{"compound": "Al4P2AsSb", "space_group": "Pmm2", "system": "at 2 GPa", "method": "DFT-HSE06", "calculated energy band gap [eV]": 1.05}
{"compound": "tetragonal Bi₂GeS", "space_group": "I-42d", "method": "DFT-r2SCAN", "density of states within about 0.2 eV of the Fermi energy [states/eV per atom]": 0.436}
{"compound": "tetragonal LaAu₂Cu₂", "space_group": "I4/mmm", "method": "DFT-PBEsol", "elastic modulus C33 [GPa]": 140.6, "elastic modulus C44 [GPa]": 7.14, "free-carrier plasma energy averaged over all directions [eV]": 4.873, "ω_p (basal plane) [eV]": 4.833, "unscreened plasma frequency along c [eV]": 4.950, "directionally averaged resistivity–mean free path product [10⁻¹⁶ Ω m²]": 14.12}
{"compound": "L10 NiFe", "space_group": "P4/mmm", "system": "+3% uniaxial strain along [100]", "method": "DFT-PBEsol", "remark": "without LO-TO splitting", "highest phonon wavenumber at q = 0 (without LO–TO splitting) [1/cm]": 299}
{"compound": "monoclinic In₃GaP₂Sb₂", "space_group": "Cm", "method": "r2SCAN+rVV10", "remark": "doubtful: it includes the strain energy of another functional's geometry", "formation enthalpy [eV per atom]": -0.23}
{"compound": "rhombohedral Hf₅C", "space_group": "R-3m", "method": "HISS", "calculated energy band gap [eV]": 0.00}
{"compound": "rhombohedral Cd₃Mg₂S₃Se₂", "space_group": "R3m", "method": "DFT-r2SCAN", "remark": "without LO-TO splitting", "highest phonon wavenumber at q = 0 (without LO–TO splitting) [1/cm]": 382}
{"compound": "Cd8SeTe7", "space_group": "P-42m", "method": "DFT-PBEsol", "average electron effective mass [m0]": 0.05}
{"compound": "tetragonal Au₄Si", "space_group": "I-42m", "system": "-4.5% uniaxial strain along [110]", "method": "optB88-vdW", "atomic volume [Å^3/atom]": 18.4}
{"compound": "cubic SrCaAgSb", "space_group": "F-43m", "method": "mTASK", "remark": "doubtful", "average electron effective mass [m0]": 0.18}
{"compound": "monoclinic ordered NbAs₀.₇₅P₀.₂₅", "space_group": "C2", "method": "DFT-PBEsol", "incompressibility [GPa]": 184}
{"compound": "tetragonal HfTiZrNi₄Sb₄", "space_group": "I-4", "method": "PET-OMat-S (machine-learned potential)", "Voigt–Reuss–Hill shear modulus [GPa]": 54.57, "isotropic Young's modulus in the Voigt–Reuss–Hill (VRH) scheme [GPa]": 139.2, "highest Γ-point phonon frequency of the simulation cell [1/cm]": 248.9, "E_mix (ref. Hf₂ZrNi₄Sb₄ and Ti₂ZrNi₄Sb₄, both I-42m) [meV per atom]": 1.980, "Voigt-Reuss-Hill Poisson ratio ν_VRH": 0.276, "longitudinal sound speed in the polycrystalline material [km/s]": 4.710}